Ba3SiO5 in No. 140, Lu-on-Ba substitution (8-fold site), substitution level 1/12 by DFT (r2SCAN) -> substitution energy E_sub 1.30 eV
Ti3WAl2 intermetallic in No. 123, Mo-on-W substitution, substitution level 1/4 by PET-OMat-S (machine-learned potential) -> substitution energy E_sub -0.21 eV
rubidium molybdenum arsenide (Rb2Mo3As3) in No. 187, Cs-on-Rb substitution (site 1 of 2), substitution level 1/8 by DFT (r2SCAN) -> substitution energy E_sub -0.09 eV
calcium iridium boride (Ca2IrB) in No. 160, C-on-B substitution, substitution level 1/13 by hybrid DFT (HSE06) -> substitution energy E_sub 1.42 eV
La4PdAg3 intermetallic in No. 123, Cd-on-Pd substitution, substitution level 1/4 by AM05 (remark: doubtful: it includes the strain energy of another functional's geometry) -> substitution energy E_sub 0.76 eV
barium zinc phosphide (Ba3Zn2P4) in No. 12, In-on-Zn substitution, substitution level 1/8 by vdW-DF2 (remark: doubtful: it includes the strain energy of another functional's geometry) -> substitution energy E_sub 0.66 eV
purple gold (AuAl2), Ge-on-Al substitution, substitution level 1/16 by DFT (PBEsol) -> substitution energy E_sub 0.76 eV
titanium lead oxide (Ti6Pb2O) in No. 164, Mn-on-Pb substitution, substitution level 1/6 by DFT (PBEsol) -> substitution energy E_sub 1.05 eV
CdAl4As4Se in R3m, Ge substituting for As (site 1 of 4), 1 in 16 by r2SCAN+D3(BJ)-ATM -> substitution energy E_sub 2.08 eV
Ti5Sn2 intermetallic in No. 12, vanadium-on-Ti substitution (site 1 of 3), substitution level 1/20 by DFT (r2SCAN) -> substitution energy E_sub -0.25 eV
MgZn2Al2 intermetallic in No. 139, Ni-on-Zn substitution, substitution level 1/10 by DFT (LDA) (remark: doubtful: it includes the strain energy of another functional's geometry) -> substitution energy E_sub -0.79 eV
vanadium platinum sulfide (VPt3S8) in No. 164, Nb-on-Pt substitution (site 1 of 2), substitution level 1/9 by r2SCAN+rVV10 -> substitution energy E_sub -0.97 eV
VPdNi4 intermetallic in No. 216, Co-on-Pd substitution, substitution level 1/4 by DFT (PBEsol) -> substitution energy E_sub 0.90 eV
HfNbO4 in P-421m, N substituting for O (next to 2 Hf and 1 Nb), 1 in 16 by DFT (r2SCAN) -> substitution energy E_sub 2.41 eV
calcium vanadium oxide (CaV2O6) in No. 12, Se-on-O substitution (site 1 of 3), substitution level 1/36 by WC (remark: doubtful: it includes the strain energy of another functional's geometry) -> substitution energy E_sub 3.51 eV
Sr2CuO3 in Immm, H substituting for O (next to 1 Cu), 1 in 15 by hybrid DFT (HSE06) (remark: doubtful: the run may have ended in a false, metastable or unconverged electronic or spin state) -> substitution energy E_sub 3.13 eV
WMoS2Te2 in No. 11, P-on-S substitution (next to 3 W), substitution level 1/8 by rVV10 -> substitution energy E_sub 1.45 eV
potassium lanthanum bromide (K3LaBr6) in No. 148, Sr-on-K substitution (site 1 of 2), substitution level 1/12 by MACE-MPA-0+D3(BJ) (machine-learned potential) -> substitution energy E_sub -0.54 eV
lithium indium gallium selenide (Li2InGaSe4) in No. 82, Pb-on-Ga substitution, substitution level 1/5 by DFT (PBEsol) -> substitution energy E_sub 1.57 eV
calcium zinc oxide (CaZnO2) in No. 62, Bi-on-Ca substitution, substitution level 1/8 by DFT (PBEsol) -> substitution energy E_sub 5.85 eV
La2Pd3IrSn4 intermetallic in No. 21, In-on-Pd substitution (4-fold site), substitution level 1/9 by DFT (PBEsol) -> substitution energy E_sub 1.22 eV
gallium aluminum antimonide (Ga3AlSb4) in No. 6, Ni-on-Al substitution, substitution level 1/4 by r2SCAN+rVV10 -> substitution energy E_sub 1.46 eV
LaAg8Cu4 intermetallic in No. 12, Au-on-Ag substitution (14-fold site), substitution level 1/16 by DFT (r2SCAN) -> substitution energy E_sub -0.46 eV
Ga3AlN2P2 in No. 38, B-on-Al substitution, substitution level 1/4 by SCAN+rVV10 (remark: doubtful: it includes the strain energy of another functional's geometry) -> substitution energy E_sub 2.40 eV